Calculated properties

La8PtAs3Te4 (R-3m, rhombohedral) was studied in r2SCAN+rVV10, where its net spin magnetisation including spin-orbit coupling equals 2.02 μB per formula unit.
Within DFT (r2SCAN), NaPd(SO4)2 (C2/m, monoclinic) is found to have a largest local spin moment inside an integration sphere of 0.62 μB.